Relaxed structures from a DFT study of these cases:
- the reaction Sc(hfac)2* + Hhfac(g) → Sc(hfac)3* + H* (on O) at a top Sc atom (originally bonded to 5 O) on bare bixbyite Sc2O3(111)
- the reaction Sc(hfac)3* + 3 H* (on O) → Sc vacancy holding 3 H + Sc(hfac)3(g) at a top Sc atom (originally bonded to 5 O) on bare bixbyite Sc2O3(111)
- the reaction Sc* + 3 Hhfac(g) → Sc vacancy holding 3 H + Sc(hfac)3(g) at a top Sc atom (originally bonded to 5 O) on bare bixbyite Sc2O3(111)
- the etch reaction 1/2 Sc2O3(s) + 3 Hhfac(g) → Sc(hfac)3(g) + 1.5 H2O(g) of bulk Sc2O3 (Ia-3)
- a top Sc atom (originally bonded to 5 O) carrying 2 hfac (the surface has 2 H on its O atoms) on bare bixbyite Sc2O3(111)
- a top Sc atom (originally bonded to 5 O) carrying 3 hfac (the surface has 3 H on its O atoms) on bare bixbyite Sc2O3(111)

They can include metastable forms and reference structures, such as a clean host or a free molecule. Learned potentials proposed many of the starting structures, and made any amorphous part.

A slab (C15F18H6O78Sc48), relaxed in r2SCAN+rVV10 with the first 34 atoms held:
165
Lattice="13.8763 0 0 6.9381 12.0172 0 0 0 27.5" pbc="T T F"
O 6.898 2.085 6
O 8.621 4.931 6
O 5.295 5.001 6
O 10.243 1.831 6.31
O 3.403 2.231 6.31
O 7.169 7.955 6.31
O 14.059 1.939 6.417
O 8.526 10.889 6.417
O 19.044 11.206 6.417
O 15.714 4.765 6.463
O 10.146 8.044 6.463
O 15.769 11.226 6.463
Sc 6.938 4.006 6.726
Sc 1.949 0.896 6.787
Sc 12.126 1.24 6.786
Sc 6.74 9.881 6.786
Sc 5.207 1.409 6.898
Sc 10.053 3.804 6.898
Sc 5.555 6.804 6.898
Sc 8.414 1.132 7.011
Sc 13.979 3.92 7.026
Sc 3.711 4.165 7.011
Sc 8.689 6.721 7.011
Sc 10.282 9.968 7.026
Sc 17.368 10.146 7.026
O 13.538 6.071 7.293
Sc 15.597 6.64 7.262
Sc 11.828 7.207 7.261
O 15.726 8.689 7.293
O 12.365 9.275 7.293
Sc 14.204 10.188 7.261
O 12.027 3.328 7.557
O 18.856 8.752 7.557
O 10.745 11.954 7.557
O 6.593 0.075 7.747
O 10.513 5.675 7.743
O 3.71 6.262 7.751
O 5.368 3.077 8.007
O 8.521 3.117 7.994
O 6.909 5.821 7.996
O 12.249 0.859 8.786
O 1.589 1.024 8.78
O 7.006 10.158 8.774
O 14.209 3.933 9.034
O 10.176 9.77 9.029
O 17.276 10.332 9.035
O 8.804 0.72 9.168
O 3.152 4.03 9.21
O 8.844 7.264 9.183
O 15.411 6.788 9.285
O 12.035 7.305 9.285
O 14.164 9.96 9.279
Sc 12.362 2.899 9.574
Sc 13.556 5.871 9.583
Sc 15.877 8.831 9.611
Sc 19.076 9.217 9.554
Sc 12.172 9.357 9.599
Sc 10.188 11.88 9.56
Sc 0.042 0.035 9.754
Sc 6.949 0.004 9.798
Sc 3.49 5.995 9.796
Sc 10.387 6.01 9.793
Sc 10.609 0.163 9.96
Sc 8.621 2.666 9.964
Sc 1.772 2.759 9.993
Sc 4.939 3.22 9.996
Sc 7.225 6.11 9.969
Sc 8.426 9.116 9.952
O 6.631 2.024 10.314
O 8.781 4.725 10.297
O 5.368 5.244 10.328
O 11.983 4.755 10.375
O 17.635 8.006 10.368
O 11.974 11.299 10.374
O 3.551 1.684 10.543
O 10.623 2.25 10.513
O 6.643 8.061 10.52
O 13.791 1.883 10.787
O 19.31 10.984 10.788
O 8.587 11.171 10.767
O 13.919 6.198 11.559
O 12.28 8.934 11.595
O 15.421 9.042 11.599
H 19.469 10.774 11.726
O 9.982 0.041 11.802
O 17.139 5.814 11.894
O 10.295 6.341 11.861
O 8.868 8.752 11.905
O 14.133 11.887 11.878
O 1.94 3.316 11.981
O 8.426 2.754 12.212
O 5.098 3.321 12.233
O 7.204 5.881 12.236
Sc 8.988 4.785 12.343
Sc 6.599 1.825 12.362
Sc 12.116 5.268 12.537
Sc 5.188 5.368 12.47
Sc 17.032 7.889 12.454
Sc 12.294 10.939 12.476
Sc 3.429 1.925 12.577
Sc 10.355 1.945 12.556
Sc 7.107 7.951 12.57
Sc 15.275 5.233 12.706
Sc 13.864 7.966 12.73
Sc 10.738 8.2 12.727
Sc 15.74 10.803 12.742
Sc 14.124 2.217 12.758
Sc 8.658 10.781 12.774
O 10.7 3.893 12.985
O 1.729 0.822 13.109
O 4.979 0.788 13.092
O 5.165 7.635 13.101
O 6.749 9.955 13.21
O 12.263 1.39 13.306
O 13.675 4.118 13.295
O 10.54 10.2 13.282
O 17.283 9.679 13.408
O 12.232 7.092 13.548
H 12.265 0.461 13.568
O 15.485 7.069 13.562
O 13.849 9.943 13.735
O 9.155 0.442 14.233
Sc 18.986 9.392 14.294
O 8.303 7.397 14.455
O 4.719 5.198 14.576
F 3.019 2.916 14.708
F 8.548 4.643 14.69
H 13.74 9.913 14.691
F 7.213 2.126 14.808
F 10.332 5.747 15.305
O 18.593 11.362 15.311
C 9.086 0.806 15.447
C 3.878 4.982 15.49
C 9.067 5.521 15.634
C 8.23 6.806 15.568
O 17.89 7.957 15.6
C 7.704 1.355 15.829
C 3.684 3.49 15.8
F 4.837 2.847 15.91
O 6.461 9.066 15.929
F 6.843 0.342 15.989
C 16.974 7.268 16.058
C 11.327 0.12 16.216
C 16.932 5.859 16.174
F 15.676 9.264 16.172
C 10.075 0.76 16.406
F 14.623 7.411 16.561
C 7.513 7.113 16.715
C 15.795 8.036 16.7
F 9.033 4.869 16.789
H 16.169 5.439 16.814
C 6.667 8.225 16.813
F 7.685 2.105 16.924
F 2.934 3.214 16.856
F 12.778 1.765 17.093
F 20.426 11.738 17.151
C 12.407 0.482 17.268
H 9.902 1.257 17.35
H 7.602 6.458 17.567
F 16.027 8.183 18.018
F 18.892 9.38 18.083
C 5.935 8.418 18.16
F 11.932 0.362 18.518
F 5.319 7.283 18.538
F 6.808 8.748 19.126

A slab (C15F18H6O78Sc48), relaxed in r2SCAN+rVV10 with the first 34 atoms held:
165
Lattice="13.8763 0 0 6.9381 12.0172 0 0 0 27.5" pbc="T T F"
O 6.898 2.085 6
O 8.621 4.931 6
O 5.295 5.001 6
O 10.243 1.831 6.31
O 3.403 2.231 6.31
O 7.169 7.955 6.31
O 14.059 1.939 6.417
O 8.526 10.889 6.417
O 19.044 11.206 6.417
O 15.714 4.765 6.463
O 10.146 8.044 6.463
O 15.769 11.226 6.463
Sc 6.938 4.006 6.726
Sc 1.949 0.896 6.787
Sc 12.126 1.24 6.786
Sc 6.74 9.881 6.786
Sc 5.207 1.409 6.898
Sc 10.053 3.804 6.898
Sc 5.555 6.804 6.898
Sc 8.414 1.132 7.011
Sc 13.979 3.92 7.026
Sc 3.711 4.165 7.011
Sc 8.689 6.721 7.011
Sc 10.282 9.968 7.026
Sc 17.368 10.146 7.026
O 13.538 6.071 7.293
Sc 15.597 6.64 7.262
Sc 11.828 7.207 7.261
O 15.726 8.689 7.293
O 12.365 9.275 7.293
Sc 14.204 10.188 7.261
O 12.027 3.328 7.557
O 18.856 8.752 7.557
O 10.745 11.954 7.557
O 6.601 0.08 7.747
O 10.514 5.673 7.741
O 3.709 6.261 7.746
O 5.371 3.077 8.006
O 8.521 3.112 7.996
O 6.91 5.819 7.993
O 12.224 0.852 8.801
O 1.586 1.022 8.776
O 7 10.163 8.772
O 14.211 3.931 9.031
O 10.175 9.77 9.026
O 17.276 10.343 9.05
O 8.816 0.715 9.2
O 3.155 4.027 9.203
O 8.843 7.263 9.177
O 15.411 6.783 9.282
O 12.034 7.303 9.282
O 14.163 9.961 9.274
Sc 12.373 2.898 9.566
Sc 13.554 5.87 9.581
Sc 15.873 8.827 9.609
Sc 19.07 9.223 9.552
Sc 12.172 9.357 9.593
Sc 10.186 11.88 9.559
Sc 0.034 0.034 9.751
Sc 6.949 0.003 9.801
Sc 3.492 5.991 9.79
Sc 10.385 6.009 9.791
Sc 8.424 9.116 9.946
Sc 10.601 0.155 10.033
Sc 8.614 2.67 9.964
Sc 1.778 2.756 9.988
Sc 4.944 3.221 9.996
Sc 7.223 6.112 9.965
O 6.64 2.03 10.317
O 8.778 4.726 10.304
O 5.37 5.243 10.325
O 11.98 4.751 10.373
O 17.634 7.999 10.355
O 11.974 11.299 10.367
O 3.557 1.684 10.535
O 10.63 2.266 10.51
O 6.638 8.063 10.504
O 13.799 1.882 10.781
O 19.308 10.983 10.815
O 8.581 11.17 10.759
O 13.921 6.19 11.553
O 12.272 8.93 11.58
O 15.408 9.025 11.586
H 19.55 10.704 11.725
O 9.975 0.11 11.927
O 17.139 5.801 11.884
O 10.289 6.353 11.85
O 8.861 8.755 11.897
O 14.137 11.883 11.87
O 1.948 3.316 11.973
O 8.442 2.764 12.233
O 5.106 3.319 12.228
O 7.203 5.891 12.232
Sc 6.606 1.823 12.369
Sc 8.975 4.815 12.353
Sc 17.033 7.875 12.435
Sc 10.405 2.047 12.517
Sc 12.123 5.285 12.536
Sc 5.188 5.373 12.474
Sc 12.293 10.935 12.468
Sc 3.443 1.925 12.571
Sc 7.086 7.963 12.555
Sc 15.277 5.229 12.704
Sc 13.864 7.958 12.723
Sc 10.736 8.209 12.715
Sc 14.152 2.221 12.753
Sc 8.654 10.784 12.765
Sc 15.715 10.776 12.771
O 10.692 3.954 13.033
O 1.75 0.82 13.088
O 4.987 0.785 13.085
O 5.161 7.615 13.09
H 12.276 0.423 13.223
O 6.716 9.974 13.161
O 12.279 1.389 13.25
O 13.675 4.113 13.29
O 17.298 9.659 13.344
O 10.535 10.205 13.269
O 12.228 7.091 13.536
O 15.486 7.061 13.555
O 13.806 9.897 13.704
Sc 18.97 9.411 14.286
O 8.223 7.512 14.452
O 4.724 5.178 14.578
O 15.635 11.938 14.564
F 7.157 2.205 14.737
F 2.995 2.938 14.687
F 8.53 4.783 14.74
H 13.766 9.959 14.663
O 18.427 11.331 15.208
F 10.308 5.926 15.284
C 8.967 0.81 15.405
C 3.881 4.982 15.495
C 8.207 6.964 15.589
O 17.946 7.957 15.599
C 11.383 0.422 15.745
F 13.76 0.612 15.693
C 9.055 5.686 15.654
C 7.713 1.587 15.842
C 3.648 3.494 15.797
C 10.197 1.17 15.94
F 4.782 2.824 15.93
O 6.462 9.257 15.954
C 17.021 7.283 16.062
F 15.718 9.276 16.12
C 16.961 5.876 16.186
F 6.791 0.752 16.311
C 12.673 1.014 16.361
F 12.67 2.352 16.382
H 10.249 2.052 16.562
F 14.671 7.433 16.569
F 7.923 2.543 16.737
C 15.842 8.068 16.684
F 2.868 3.232 16.834
F 9.066 5.066 16.825
H 16.188 5.47 16.824
C 7.576 7.341 16.765
C 6.775 8.486 16.872
F 12.789 0.581 17.629
H 7.731 6.736 17.644
F 16.078 8.253 17.998
F 18.912 9.413 18.19
C 6.255 8.878 18.273
F 7.076 9.792 18.814
F 6.195 7.831 19.111

A slab (C15F18H6O78Sc48), relaxed in r2SCAN+rVV10 with the first 34 atoms held:
165
Lattice="13.8763 0 0 6.9381 12.0172 0 0 0 27.5" pbc="T T F"
O 6.898 2.085 6
O 8.621 4.931 6
O 5.295 5.001 6
O 10.243 1.831 6.31
O 3.403 2.231 6.31
O 7.169 7.955 6.31
O 14.059 1.939 6.417
O 8.526 10.889 6.417
O 19.044 11.206 6.417
O 15.714 4.765 6.463
O 10.146 8.044 6.463
O 15.769 11.226 6.463
Sc 6.938 4.006 6.726
Sc 1.949 0.896 6.787
Sc 12.126 1.24 6.786
Sc 6.74 9.881 6.786
Sc 5.207 1.409 6.898
Sc 10.053 3.804 6.898
Sc 5.555 6.804 6.898
Sc 8.414 1.132 7.011
Sc 13.979 3.92 7.026
Sc 3.711 4.165 7.011
Sc 8.689 6.721 7.011
Sc 10.282 9.968 7.026
Sc 17.368 10.146 7.026
O 13.538 6.071 7.293
Sc 15.597 6.64 7.262
Sc 11.828 7.207 7.261
O 15.726 8.689 7.293
O 12.365 9.275 7.293
Sc 14.204 10.188 7.261
O 12.027 3.328 7.557
O 18.856 8.752 7.557
O 10.745 11.954 7.557
O 6.601 0.08 7.747
O 10.513 5.672 7.741
O 3.71 6.262 7.746
O 5.372 3.077 8.005
O 8.522 3.111 7.996
O 6.909 5.819 7.993
O 12.222 0.851 8.802
O 1.586 1.021 8.775
O 7 10.163 8.771
O 14.211 3.932 9.031
O 10.174 9.769 9.026
O 17.276 10.344 9.05
O 8.817 0.715 9.202
O 3.156 4.028 9.201
O 8.843 7.263 9.177
O 15.41 6.784 9.281
O 12.034 7.303 9.281
O 14.163 9.962 9.274
Sc 12.373 2.898 9.566
Sc 13.554 5.87 9.58
Sc 15.874 8.827 9.609
Sc 19.07 9.223 9.551
Sc 12.172 9.357 9.592
Sc 10.186 11.879 9.559
Sc 0.034 0.035 9.75
Sc 6.949 0.004 9.801
Sc 3.492 5.992 9.79
Sc 10.385 6.009 9.791
Sc 8.424 9.116 9.945
Sc 10.6 0.155 10.038
Sc 8.615 2.67 9.965
Sc 1.779 2.756 9.986
Sc 4.944 3.222 9.996
Sc 7.222 6.112 9.966
O 6.64 2.031 10.316
O 8.778 4.727 10.305
O 5.37 5.244 10.325
O 11.98 4.75 10.373
O 17.634 8 10.354
O 11.974 11.299 10.367
O 3.558 1.684 10.533
O 10.631 2.266 10.513
O 6.637 8.064 10.503
O 13.802 1.883 10.778
O 19.31 10.982 10.818
O 8.581 11.17 10.758
O 13.921 6.189 11.552
O 12.272 8.93 11.579
O 15.408 9.026 11.585
H 19.557 10.696 11.725
O 9.974 0.111 11.934
O 17.139 5.801 11.883
O 10.288 6.353 11.85
O 8.86 8.755 11.897
O 14.137 11.884 11.869
O 1.949 3.317 11.97
O 8.442 2.765 12.232
O 5.106 3.319 12.227
O 7.201 5.892 12.232
Sc 6.605 1.823 12.368
Sc 8.974 4.816 12.353
Sc 17.033 7.876 12.436
Sc 10.404 2.049 12.522
Sc 12.124 5.285 12.536
Sc 5.186 5.373 12.475
Sc 12.293 10.935 12.467
Sc 3.444 1.925 12.57
Sc 7.083 7.964 12.554
Sc 15.278 5.229 12.702
Sc 13.864 7.958 12.722
Sc 10.737 8.21 12.712
Sc 14.155 2.222 12.751
Sc 8.654 10.784 12.765
Sc 15.713 10.775 12.774
O 10.691 3.956 13.037
O 1.752 0.82 13.084
O 4.986 0.785 13.083
O 5.159 7.616 13.09
H 12.277 0.414 13.161
O 12.285 1.378 13.23
O 6.714 9.975 13.163
O 13.676 4.112 13.287
O 17.296 9.659 13.348
O 10.535 10.205 13.268
O 12.228 7.091 13.533
O 15.486 7.06 13.553
O 13.804 9.893 13.702
Sc 18.968 9.413 14.292
O 8.205 7.524 14.453
O 4.712 5.176 14.575
O 15.599 11.928 14.571
F 7.13 2.225 14.717
F 2.989 2.938 14.683
F 8.528 4.805 14.744
H 13.771 9.965 14.661
O 18.417 11.342 15.203
F 10.31 5.947 15.274
C 8.954 0.835 15.366
C 3.871 4.982 15.495
C 8.213 6.987 15.594
O 17.939 7.958 15.595
C 11.381 0.461 15.676
F 13.764 0.594 15.67
C 9.059 5.709 15.654
C 10.198 1.223 15.846
C 7.711 1.621 15.819
C 3.634 3.495 15.797
F 4.766 2.824 15.939
O 6.442 9.267 15.974
F 12.699 2.418 16.15
C 17.016 7.286 16.062
F 15.716 9.281 16.125
C 16.956 5.878 16.189
F 6.799 0.796 16.321
C 12.67 1.084 16.263
H 10.261 2.13 16.43
F 14.665 7.437 16.559
F 7.942 2.59 16.694
C 15.836 8.07 16.684
F 2.846 3.234 16.829
F 9.08 5.09 16.825
H 16.185 5.474 16.829
C 7.618 7.384 16.783
C 6.814 8.527 16.896
F 12.742 0.781 17.572
H 7.81 6.801 17.668
F 16.065 8.248 17.999
C 6.346 8.961 18.3
F 18.907 9.204 18.294
F 6.976 10.091 18.652
F 6.592 8.04 19.244

A slab (C15F18H6O78Sc48), relaxed in r2SCAN+rVV10 with the first 34 atoms held:
165
Lattice="13.8763 0 0 6.9381 12.0172 0 0 0 27.5" pbc="T T F"
O 6.898 2.085 6
O 8.621 4.931 6
O 5.295 5.001 6
O 10.243 1.831 6.31
O 3.403 2.231 6.31
O 7.169 7.955 6.31
O 14.059 1.939 6.417
O 8.526 10.889 6.417
O 19.044 11.206 6.417
O 15.714 4.765 6.463
O 10.146 8.044 6.463
O 15.769 11.226 6.463
Sc 6.938 4.006 6.726
Sc 1.949 0.896 6.787
Sc 12.126 1.24 6.786
Sc 6.74 9.881 6.786
Sc 5.207 1.409 6.898
Sc 10.053 3.804 6.898
Sc 5.555 6.804 6.898
Sc 8.414 1.132 7.011
Sc 13.979 3.92 7.026
Sc 3.711 4.165 7.011
Sc 8.689 6.721 7.011
Sc 10.282 9.968 7.026
Sc 17.368 10.146 7.026
O 13.538 6.071 7.293
Sc 15.597 6.64 7.262
Sc 11.828 7.207 7.261
O 15.726 8.689 7.293
O 12.365 9.275 7.293
Sc 14.204 10.188 7.261
O 12.027 3.328 7.557
O 18.856 8.752 7.557
O 10.745 11.954 7.557
O 6.6 0.08 7.747
O 10.514 5.673 7.741
O 3.71 6.262 7.746
O 5.371 3.077 8.006
O 8.521 3.112 7.996
O 6.909 5.819 7.993
O 12.224 0.852 8.801
O 1.586 1.022 8.776
O 7.001 10.162 8.772
O 14.211 3.931 9.031
O 10.175 9.77 9.026
O 17.276 10.343 9.049
O 8.816 0.715 9.2
O 3.156 4.027 9.203
O 8.843 7.263 9.177
O 15.411 6.783 9.282
O 12.035 7.303 9.282
O 14.163 9.961 9.275
Sc 12.374 2.898 9.566
Sc 13.555 5.87 9.581
Sc 15.873 8.827 9.609
Sc 19.07 9.223 9.552
Sc 12.172 9.356 9.594
Sc 10.186 11.88 9.559
Sc 0.035 0.035 9.751
Sc 6.949 0.003 9.801
Sc 3.492 5.991 9.79
Sc 10.385 6.009 9.791
Sc 8.425 9.116 9.946
Sc 10.601 0.155 10.033
Sc 8.614 2.67 9.964
Sc 1.778 2.756 9.988
Sc 4.944 3.221 9.997
Sc 7.223 6.112 9.965
O 6.64 2.03 10.318
O 8.778 4.726 10.304
O 5.37 5.244 10.325
O 11.981 4.751 10.372
O 17.634 7.999 10.354
O 11.974 11.299 10.368
O 3.557 1.684 10.535
O 10.631 2.266 10.51
O 6.638 8.063 10.505
O 13.8 1.883 10.781
O 19.308 10.983 10.814
O 8.581 11.17 10.759
O 13.921 6.19 11.553
O 12.272 8.929 11.582
O 15.408 9.025 11.585
H 19.549 10.705 11.724
O 9.974 0.109 11.926
O 17.139 5.801 11.884
O 10.289 6.353 11.851
O 8.862 8.755 11.897
O 14.137 11.883 11.87
O 1.949 3.316 11.973
O 8.443 2.764 12.232
O 5.107 3.319 12.228
O 7.203 5.892 12.233
Sc 6.606 1.823 12.369
Sc 8.976 4.815 12.353
Sc 17.032 7.875 12.435
Sc 10.405 2.045 12.516
Sc 12.124 5.285 12.536
Sc 5.188 5.373 12.474
Sc 12.293 10.935 12.468
Sc 3.443 1.925 12.571
Sc 7.087 7.963 12.555
Sc 15.278 5.229 12.703
Sc 13.864 7.958 12.724
Sc 10.735 8.208 12.717
Sc 14.152 2.221 12.754
Sc 8.654 10.784 12.765
Sc 15.714 10.776 12.771
O 10.694 3.953 13.031
O 1.75 0.82 13.087
O 4.987 0.785 13.086
O 5.161 7.616 13.09
H 12.28 0.422 13.224
O 12.28 1.388 13.248
O 6.716 9.975 13.159
O 13.676 4.113 13.289
O 17.296 9.659 13.346
O 10.534 10.205 13.269
O 12.228 7.091 13.536
O 15.487 7.061 13.555
O 13.807 9.897 13.705
Sc 18.969 9.413 14.286
O 8.234 7.511 14.45
O 4.723 5.178 14.577
O 15.637 11.939 14.561
F 7.158 2.205 14.736
F 2.996 2.936 14.689
F 8.535 4.778 14.738
H 13.768 9.96 14.664
O 18.431 11.332 15.207
F 10.312 5.922 15.282
C 8.969 0.811 15.403
C 3.883 4.98 15.495
C 8.21 6.959 15.585
O 17.945 7.956 15.599
C 11.386 0.425 15.742
F 13.762 0.62 15.684
C 9.059 5.683 15.652
C 7.715 1.587 15.84
C 3.65 3.492 15.798
C 10.199 1.172 15.936
F 4.785 2.823 15.929
O 6.465 9.252 15.948
C 17.021 7.282 16.063
F 15.721 9.277 16.13
C 16.963 5.874 16.188
F 6.793 0.75 16.309
C 12.676 1.017 16.356
F 12.67 2.356 16.381
H 10.251 2.054 16.558
F 14.67 7.433 16.563
F 7.923 2.542 16.737
C 15.841 8.065 16.686
F 2.871 3.23 16.836
F 9.07 5.063 16.823
H 16.192 5.468 16.827
C 7.565 7.327 16.756
C 6.759 8.469 16.862
F 12.797 0.581 17.623
H 7.709 6.715 17.632
F 16.075 8.24 18.002
F 18.913 9.457 18.16
C 6.211 8.833 18.259
F 7.072 9.659 18.877
F 6.045 7.753 19.039

A molecule (C15F18H3O6Sc), relaxed in r2SCAN+rVV10:
43
C15F18H3O6Sc
Sc -0.045 -0.036 0.012
O 0.544 1.95 0.303
C 1.632 2.475 0.659
C 1.6 4.01 0.687
F 1.287 4.479 -0.527
F 0.669 4.432 1.55
F 2.774 4.541 1.048
C 2.802 1.807 1.013
C 2.846 0.415 0.995
C 4.138 -0.306 1.408
F 3.897 -1.102 2.457
F 5.114 0.545 1.748
F 4.58 -1.065 0.4
O 1.911 -0.364 0.673
H 3.673 2.368 1.306
O -0.915 -0.167 1.908
C -1.365 -1.135 2.575
C -1.883 -0.741 3.966
F -0.899 -0.171 4.672
F -2.88 0.142 3.849
F -2.337 -1.792 4.66
C -1.427 -2.467 2.172
C -0.966 -2.839 0.911
C -1.053 -4.31 0.479
F -1.792 -4.414 -0.632
F -1.604 -5.088 1.419
F 0.17 -4.78 0.214
O -0.466 -2.082 0.039
H -1.837 -3.21 2.834
O -1.838 0.565 -0.875
C -2.161 0.806 -2.068
C -3.615 1.275 -2.234
F -3.821 2.385 -1.519
F -3.927 1.536 -3.509
F -4.449 0.328 -1.787
C -1.349 0.68 -3.193
C -0.035 0.237 -3.062
C 0.843 0.097 -4.314
F 0.195 0.432 -5.436
F 1.265 -1.166 -4.438
F 1.917 0.888 -4.203
O 0.551 -0.077 -1.993
H -1.742 0.918 -4.167
